First-principles data

## ZrNbAs (I4/mmm), (001) biaxial strain, ε = -1.6%
HSE06 results
theoretical bandgap energy: 0.00 eV